Simulation summary

According to DFT-PBE, orthorhombic GaIn4P2As3 (space group Imm2, no. 44) (+3% biaxial strain in the (100) plane) has an average volume per atom of 28.3 Å³ per atom.

At the DFT-PBEsol level, Hf3SnS8 (space group P-4m2) shows a calculated electronic band gap of 0.00 eV.

At the DFT-r2SCAN level, cubic PbCo3C (space group Pm-3m, no. 221) shows a density of states N(E) averaged over approximately EF ± 0.2 eV of 0.471 states/eV per atom, a degree of spin polarisation around EF of 4.45 % and a largest atomic spin magnetic moment of 1.096 μB.

At the PW91 level, hexagonal PbIrTi (space group P-62m, no. 189) (at 2 GPa) shows a density of states N(E) averaged over approximately EF ± 0.2 eV of 0.909 states/eV per atom.

At the DFT-PBE level, tetragonal Ni3Pt2Co3 (space group P-4m2, no. 115) (+1.6% biaxial strain in the (001) plane) shows a calculated electronic band gap of 0.00 eV.

At the HSE03 level, tetragonal TiSnBa2O6 (space group P4mm, no. 99) (+4.5% shear strain between [001] and [100]) shows a calculated electronic band gap of 3.77 eV.

At the HSE06@PBE level, alpha-cristobalite GeO2 (space group P41212, no. 92) shows a calculated electronic band gap of 5.10 eV. Experimentally, GeO2 (rutile, P42/mnm) has a band gap of 4.68 eV.

At the DFT-PBEsol level, hexagonal AlTi6SiC4 (space group P-6m2, no. 187) (+3% biaxial strain in the (0001) plane) shows an average volume per atom of 12.6 Å³ per atom.